First-principles data

compound  symmetry  system  functional  remark  result
α-Al2O3  R-3c  C on Al's site next to Zn on Al's site, charge -1, spin 1/2, about C1 symmetry, nucleus: Zn with 6 O at 1.92 to 2.20 Å, part of the defect, 2.84 Å from the atom with the most spin  r2SCAN on HSE06 geometries  the isotropic part lacks core polarization  ⁶⁷Zn Fermi contact parameter a 1.74 MHz; ⁶⁷Zn dipolar hyperfine coupling T (A∥ = a_iso + 2T) 0.30 MHz
rhombohedral ZnInGaO4 (indium gallium zinc oxide)  No. 160  Zn-site Sc, ordered model, q = +1, n_def = 1×10²⁰ cm⁻³, without phonon-carrier scattering  PBEsol (partly with r2SCAN force constants) + T-matrix and Boltzmann transport  the same calculation in r2SCAN missed its lab check on dopants that give free carriers; the defect's scattering is probably a little low; the real, disordered material conducts heat much less well  avg. phonon-defect scattering rate (ΔIFC only, f = 0.5 THz) 0.0035 ns⁻¹; avg. phonon-defect scattering rate (ΔIFC only, f = 1 THz) 0.052 ns⁻¹; avg. phonon-defect scattering rate (ΔIFC only, f = 1.5 THz) 0.31 ns⁻¹; avg. phonon-defect scattering rate (ΔIFC only, f = 2 THz) 1.1 ns⁻¹
bare Co(0001) slab  -  Cl atom (bonded to 3 Co of the surface) of reacted WOCl4 (split into Cl3OW (on Co) and Cl (on Co)), adsorbed at a surface density of 1.19 × 10¹⁴ per cm²  r2SCAN on r2SCAN+rVV10 geometries  other products may be lower  Bader effective charge of chlorine in the ground state -0.53 e; Bader atomic charge q(Cl) in the core-hole final state, hole charge counted -0.03 e; Bader electron gain ΔN of the adsorbate in response to core ionization (overestimates the transferred charge) 0.61
CH3CH2CH* → CH3CH2C* + H* on the Al-terminated Ni2Al3(10-11) surface  -  -  harmonic transition-state theory on optB88-vdW//rev-vdW-DF2  the same calculation in rev-vdW-DF2 missed its lab check on barriers  200 °C forward rate constant, log10(k/s⁻¹) 0.0; 300 °C forward rate constant, log10(k/s⁻¹) 2.4; 400 °C forward rate constant, log10(k/s⁻¹) 4.0; 300 °C reverse rate constant per site at unit coverages, log10(k/s⁻¹) -2.7